Computed values

4H-SiC, Ta$_{C}$ center, 4H, C(k) site, q = +1, off-center Ta, no phonon-carrier scattering, n$_{def}$ = 1×10²⁰ cm⁻³, orientational average by PBEsol (partly with r2SCAN force constants) + T-matrix and Boltzmann transport (remark: the same calculation in r2SCAN missed its lab check on dopants that give free carriers; the defect's scattering is probably a little low; from a small supercell, whose images affect the defect strongly) → κ$_{lat}$ at 300 K with boundary scattering (L = 20 nm) 20.3 W/mK, κ$_{lat}$ at 300 K with boundary scattering (L = 100 nm) 35.9 W/mK, κ$_{lat}$ at 300 K with boundary scattering (L = 1000 nm) 50.6 W/mK
wurtzite AlN (P63mc), averaged over directions by PBEsol (partly with r2SCAN force constants) + Boltzmann transport (3- and 4-phonon and isotope scattering) (remark: only informally compared with measurements) → κ$_{lat}$ at 300 K with boundary scattering (L = 20 nm) 35.5 W/mK, κ$_{lat}$ at 300 K with boundary scattering (L = 100 nm) 97.7 W/mK, κ$_{lat}$ at 300 K with boundary scattering (L = 1000 nm) 212 W/mK
C (Fd-3m), Na on C's site, charge +1, 2 unpaired electrons, no free-carrier scattering by PBEsol (partly with r2SCAN force constants) + T-matrix and Boltzmann transport (remark: the same calculation in r2SCAN missed its lab check on dopants that give free carriers; leaves out scattering by the defect's spin or reorientation; rough, as its spin state depends on the k-points; sensitive to a small gap between the defect's levels) → phonon thermal conductivity at 300 K and a defect density of 1 × 10¹⁷ cm⁻³ 2290 W/mK, lattice thermal conductivity at 300 K for a defect concentration of 1 × 10¹⁸ cm⁻³ 2140 W/mK, 300 K lattice thermal conductivity at a defect density of 1E19 cm-3 1510 W/mK, lattice contribution to the thermal conductivity at 300 K with 1 × 10²⁰ defects per cm³ 560 W/mK
c-BN, H$_{i}$ center, charge-neutral, 1 unpaired spin by PBEsol (partly with r2SCAN force constants) + T-matrix and Boltzmann transport (remark: the same calculation in r2SCAN missed its lab check; leaves out scattering by the defect's spin or reorientation; from a small supercell, whose images affect the defect strongly) → phonon thermal conductivity at 300 K and a defect density of 1 × 10¹⁷ cm⁻³ 868 W/mK, lattice thermal conductivity at 300 K for a defect concentration of 1 × 10¹⁸ cm⁻³ 861 W/mK, 300 K lattice thermal conductivity at a defect density of 1E19 cm-3 805 W/mK, lattice contribution to the thermal conductivity at 300 K with 1 × 10²⁰ defects per cm³ 566 W/mK, k$_{L}$ (300 K, defect conc. 1e21 cm⁻³) 269 W/mK
zinc-blende AlP (F-43m), C on P's site, charge -1, no free-carrier scattering, 1e20 defects/cm³ by HSE06 (partly with r2SCAN force constants) + T-matrix and Boltzmann transport (remark: the same calculation in r2SCAN missed its lab check on dopants that give free carriers) → LTC at 300 K with the defect modelled solely by its mass difference ΔM 90.5 W/mK
diamond cubic Si (Fd-3m), O$_{Si}$ center, off-site O (O_i-vacancy-like), q = -1, total spin moment 1 μ$_{B}$, carrier scattering not included by r2SCAN + T-matrix and Boltzmann transport (remark: this method missed its lab check on dopants that give free carriers; leaves out scattering by the defect's spin or reorientation) → phonon thermal conductivity at 300 K and a defect density of 1 × 10¹⁷ cm⁻³ 164 W/mK, lattice thermal conductivity at 300 K for a defect concentration of 1 × 10¹⁸ cm⁻³ 158 W/mK, 300 K lattice thermal conductivity at a defect density of 1E19 cm-3 127 W/mK, lattice contribution to the thermal conductivity at 300 K with 1 × 10²⁰ defects per cm³ 63.6 W/mK
α-Al$_{2}$O$_{3}$ (R-3c), N$_{O}$ center, charge state +5, off-site N (interstitial–vacancy-like), free-carrier scattering neglected, defect concentration 1×10²⁰ cm⁻³, directionally averaged by HSE06 (partly with r2SCAN force constants) + T-matrix and Boltzmann transport (remark: the same calculation in r2SCAN missed its lab check on dopants that give free carriers) → LTC at 300 K with the defect modelled solely by its mass difference ΔM 37.3 W/mK
wurtzite GaN (P63mc), Cd on Ga's site, charge -1, no free-carrier scattering, averaged over directions by HSE06 (partly with r2SCAN force constants) + T-matrix and Boltzmann transport (remark: the same calculation in r2SCAN missed its lab check on dopants that give free carriers; the defect's scattering is probably a little low) → phonon thermal conductivity at 300 K and a defect density of 1 × 10¹⁷ cm⁻³ 238 W/mK, lattice thermal conductivity at 300 K for a defect concentration of 1 × 10¹⁸ cm⁻³ 234 W/mK, 300 K lattice thermal conductivity at a defect density of 1E19 cm-3 206 W/mK, lattice contribution to the thermal conductivity at 300 K with 1 × 10²⁰ defects per cm³ 125 W/mK, k$_{L}$ (300 K, defect conc. 1e21 cm⁻³) 50.9 W/mK
beta-Ga$_{2}$O$_{3}$, N$_{O}$ center, defect of charge -1 on the threefold O site shared by two Ga-centered tetrahedra, ignoring phonon scattering by free carriers, mean over all directions by r2SCAN + T-matrix and Boltzmann transport (remark: this method missed its lab check on dopants that give free carriers; the defect's scattering is probably a little low) → phonon thermal conductivity at 300 K and a defect density of 1 × 10¹⁷ cm⁻³ 18.7 W/mK, lattice thermal conductivity at 300 K for a defect concentration of 1 × 10¹⁸ cm⁻³ 18.7 W/mK, 300 K lattice thermal conductivity at a defect density of 1E19 cm-3 18.7 W/mK, lattice contribution to the thermal conductivity at 300 K with 1 × 10²⁰ defects per cm³ 18.1 W/mK, k$_{L}$ (300 K, defect conc. 1e21 cm⁻³) 14.9 W/mK
rhombohedral GaInZnO$_{4}$ (R3m), Ge$_{Ga}$ center, ordered host, defect charge +1, carrier scattering of phonons omitted, direction-averaged by HSE06 (partly with r2SCAN force constants) + T-matrix and Boltzmann transport (remark: the same calculation in r2SCAN missed its lab check on dopants that give free carriers; the defect's scattering is probably a little low; the real, disordered material conducts heat much less well) → phonon thermal conductivity at 300 K and a defect density of 1 × 10¹⁷ cm⁻³ 25.4 W/mK, lattice thermal conductivity at 300 K for a defect concentration of 1 × 10¹⁸ cm⁻³ 25.4 W/mK, 300 K lattice thermal conductivity at a defect density of 1E19 cm-3 25.3 W/mK, lattice contribution to the thermal conductivity at 300 K with 1 × 10²⁰ defects per cm³ 24.9 W/mK, k$_{L}$ (300 K, defect conc. 1e21 cm⁻³) 21.8 W/mK
rock-salt MgO, Bi$_{Mg}$ center, 1×10²⁰ cm⁻³ of defects in the +1 charge state, neglecting phonon-carrier scattering by HSE06 (partly with r2SCAN force constants) + T-matrix and Boltzmann transport (remark: the same calculation in r2SCAN missed its lab check on dopants that give free carriers; the defect's scattering is probably a little low) → κ$_{lat}$ at 300 K with boundary scattering (L = 20 nm) 15.0 W/mK, κ$_{lat}$ at 300 K with boundary scattering (L = 100 nm) 21.5 W/mK, κ$_{lat}$ at 300 K with boundary scattering (L = 1000 nm) 26.7 W/mK
bixbyite In$_{2}$O$_{3}$ (Ia-3), Cu$_{In}$ center, neutral defect with 2 unpaired electrons at the In(S$_{6}$) site by HSE06 (partly with r2SCAN force constants) + T-matrix and Boltzmann transport (remark: the same calculation in r2SCAN missed its lab check; leaves out scattering by the defect's spin or reorientation) → phonon thermal conductivity at 300 K and a defect density of 1 × 10¹⁷ cm⁻³ 12.8 W/mK, lattice thermal conductivity at 300 K for a defect concentration of 1 × 10¹⁸ cm⁻³ 12.8 W/mK, 300 K lattice thermal conductivity at a defect density of 1E19 cm-3 12.7 W/mK, lattice contribution to the thermal conductivity at 300 K with 1 × 10²⁰ defects per cm³ 12.3 W/mK, k$_{L}$ (300 K, defect conc. 1e21 cm⁻³) 10.1 W/mK